Computed values

Ni5CoAs (space group P4/mmm) was studied in r2SCAN meta-GGA, where its electrons per atom (filled shells, Co 3d) equals 7.6, its band centre from the Fermi level (filled shells, Co 3d) equals -3.12 eV, its electrons per atom (filled shells, Ni 3d) equals 8.9, its band centre from the Fermi level (filled shells, Ni 3d) equals -2.20 eV, its electrons per atom (filled shells, As 4s) equals 1.6 and its band centre from the Fermi level (filled shells, As 4s) equals -12.67 eV. CaBa2B18 (space group P4/mmm) was studied in r2SCAN meta-GGA, where its interband onset equals 1.97 eV, its sunlight absorbed by an opaque piece equals 71 %, its daylight through a 10 nm film equals 57 %, its width of hyperbolic range equals 0.00 eV and its mean interband ε2 from 800 to 2500 nm equals 0.04. Pd6Fe2Nb (space group C2/m) was studied in r2SCAN meta-GGA, where its mean Bader charge (Nb) equals 1.44 e, its mean Bader charge (Fe) equals 0.65 e and its mean Bader charge (Pd) equals -0.45 e. MoCsO2Cl3 (space group Imma) was studied in r²SCAN+rVV10, where its nearest neighbours (Mo–O) equals 1.69 Å, its nearest neighbours (Mo–Cl) equals 2.37 Å and its nearest neighbours (Cs–O) equals 3.13 Å. Within r²SCAN+rVV10, Sr2RaS3 (space group P-3m1) is found to have an electron mass (in the ab plane) of 0.44 m_e and an electron mass (along c) of 0.46 m_e. Within r²SCAN+rVV10, SnRbF3 (space group Pmmn) is found to have an electrons per atom (filled shells, F 2p) of 5.7 and a band centre from the valence band top (filled shells, F 2p) of -3.39 eV. Within r2SCAN meta-GGA, Nb2TaTi (space group P4/mmm) is found to have an interband ε2 (0.5 eV) of 106, an interband ε2 (0.75 eV) of 74, an interband ε2 (1 eV) of 32, an interband ε2 (1.25 eV) of 21, an interband ε2 (1.5 eV) of 16 and an interband ε2 (2 eV) of 13. Within r2SCAN meta-GGA, Gd2OSe2 (space group Pnma) is found to have a net moment of 0.00 μB per atom. FeGd3O6 (space group Cmc21) was studied in r²SCAN+U, where its electrons per atom (filled shells, Gd 5d) equals 1.2, its band centre from the valence band top (filled shells, Gd 5d) equals -2.42 eV, its electrons per atom (filled shells, Gd 4f) equals 7.1, its band centre from the valence band top (filled shells, Gd 4f) equals -2.15 eV, its electrons per atom (filled shells, Fe 3d) equals 5.7 and its band centre from the valence band top (filled shells, Fe 3d) equals -4.87 eV. Within r2SCAN meta-GGA, Ba4SrIn5 (space group P4/mmm) is found to have a states at the Fermi level per eV per atom of its element (Ba 5d) of 0.085, a states at the Fermi level per eV per atom of its element (Sr 4d) of 0.10, a states at the Fermi level per eV per atom of its element (In 5s) of 0.007 and a states at the Fermi level per eV per atom of its element (In 5p) of 0.11. Within r²SCAN+rVV10, C8H10N2 (space group P21/c) is found to have a mean electron mass of 1.90 electron masses. Within r²SCAN+U, Rb2NaCu2F7 (space group I4/mmm) is found to have an energy above hull of 68 meV/atom and a density of 4.25 g/cm³. LaYMn4Si4 (space group P4/mmm) was studied in r2SCAN meta-GGA, where its largest spin moment within a sphere equals 3.39 μB and its best other order less best altermagnet equals -52 meV per magnetic atom. Within r²SCAN + spin-orbit coupling, In2GeS4 (space group Pnma) is found to have a valence spin splitting of 0.00 meV, a valence spin splitting coefficient α of 0.00 eV Å, a conduction spin splitting of 0.00 meV and a conduction spin splitting coefficient α of 0.00 eV Å. C15 HfW2 (space group Fd-3m) was studied in r2SCAN meta-GGA, where its energy of formation equals -0.17 eV per atom. LaGaSn (space group Cc) was studied in r2SCAN meta-GGA, where its sunlight absorbed by an opaque piece equals 47 %, its daylight through a 10 nm film equals 22 %, its width of hyperbolic range equals 0.00 eV and its mean interband ε2 from 800 to 2500 nm equals 36. Cd2OS (space group I-42d) was studied in r2SCAN meta-GGA, where its mean electron mass equals 0.12 electron masses. Within r²SCAN+rVV10, C14H11N3O2 (space group P-1) is found to have an elastic constant (C45) of 0.8 GPa, an elastic constant (C46) of -0.3 GPa and an elastic constant (C56) of 2.5 GPa. C12H24Cl2N4NiO18Sr2 (space group P-1) was studied in r²SCAN+U+rVV10 shifted to the HSE06 gap, where its refractive index at long wavelengths equals 1.65, its electronic permittivity equals 2.73, its refractive index at 589 nm equals 1.68, its birefringence at long wavelengths equals 0.205, its birefringence at 589 nm equals 0.228 and its Abbe number equals 31. Within r²SCAN+rVV10, UNa3Ge2Se6 (space group C2/m) is found to have an energy of formation of -1.02 eV per atom. spinel Rh2CuSe4 was studied in r2SCAN meta-GGA, where its field gradient Vzz (Cu) equals 0.00 ×10²¹ V/m², its field gradient Vzz (Rh) equals -4.07 ×10²¹ V/m², its field gradient's asymmetry (Rh) equals 0.00, its field gradient Vzz (Se) equals -0.30 ×10²¹ V/m² and its field gradient's asymmetry (Se) equals 0.00. Ni2AsS2 (space group P63/mmc) was studied in r²SCAN+rVV10, where its permittivity at 633 nm (ε1) equals 1.9 and its permittivity at 633 nm (ε2) equals 19. Within r2SCAN meta-GGA, Ru6Zr2C (space group Fm-3m) is found to have an interband ε2 (0.5 eV) of 97, an interband ε2 (0.75 eV) of 51, an interband ε2 (1 eV) of 37, an interband ε2 (1.25 eV) of 23, an interband ε2 (1.5 eV) of 18 and an interband ε2 (2 eV) of 19. Within r2SCAN meta-GGA, MoBi2O6 (space group P42/mnm) is found to have a field gradient Vzz (Bi) of 10.8 ×10²¹ V/m², a field gradient's asymmetry (Bi) of 0.36, a quadrupole coupling size (Bi) of 111 MHz, a highest NQR line (Bi) of 18.2 MHz, a field gradient Vzz (Mo) of -8.63 ×10²¹ V/m² and a field gradient's asymmetry (Mo) of 0.84.